DFT results

When the reaction H(g) + NH2* → NH* + H2(g) (abstraction by a radical) at a surface Si atom on 2×1-reconstructed 3C-SiC(001) surface, otherwise fully H-terminated (Si-H at a neighbouring site, 1.52 nm² periodic surface cell) is calculated with transition-state theory on rev-vdW-DF2//r²SCAN+rVV10 (remark: r2SCAN+rVV10 missed its lab check on barriers), the log10 of the rate of crossing the barrier in s⁻¹ (from the gas at 1 Torr, per free site, 1100 °C) is 4.7, the log10 of the rate of crossing the barrier in s⁻¹ (from the gas at 1 Torr, per free site, 1350 °C) is 4.8 and the log10 of the rate of crossing the barrier in s⁻¹ (from the gas at 1 Torr, per free site, 1600 °C) is 4.8.
We ran DFT (r2SCAN) on an In atom (bonded to 5 O; 3.31 Å from the defect) at an O vacancy holding one H (charge -1; as H on metal; the missing O was bonded to 2 Ga and 1 Zn; nearest metals Ga at 1.6 Å, Zn at 1.7 Å, Ga at 1.9 Å, Ga at 2.9 Å and Zn at 3.4 Å) in non-crystalline In–Ga–Zn oxide with [In]:[Ga]:[Zn] = 1:3:2 (remark: not checked against measurements; a learned potential made the glass; it may ionize in a larger cell; metals trap two of the electrons, and in HSE06 such forms are almost never as stable as charge +1; without the cell's charged background, about 0.2 eV higher per unit of positive charge; with the core hole its sign may differ) and found that its initial-state In 1s binding-energy shift (relative to its element's mean in the defect-free film) is -0.19 eV and its initial-state In 1s binding-energy shift (relative to the same atom without the defect) is -0.17 eV.
We ran DFT (r2SCAN) on Ga on Si's site near the interface of SiO2 on the polar faces of GaN (1.3 Å into the amorphous SiO2 from interface 2, the N face, (000-1), of GaN against SiO2, at a site bonded to 1 N + 3 O) (remark: one site in one model; a metastable level in HSE06; the same calculation in HSE06 missed its lab check) and found that its transition level above valence band of GaN (0/-1) is 0.24 eV.
We ran DFT (r2SCAN) on a substitutional aluminum impurity at the zinc site adjacent to a substitutional nitrogen impurity at the selenium site (AlZn–NSe) in zincblende zinc selenide (charge 0, C3v symmetry, local vibrational mode: the 4th highest of 4, 2-fold degenerate) and found that its share of the mode's kinetic energy (on the defect's Al) is 0.81, its share of the mode's kinetic energy (on a Se 2.49 Å from the defect's Al, the highest in share of 3 such) is 0.04, its share of the mode's kinetic energy (on a Se 2.49 Å from the defect's Al, the 2nd highest in share of 3 such) is 0.04 and its share of the mode's kinetic energy (on a Se 2.49 Å from the defect's Al, the 3rd highest in share of 3 such) is 0.04.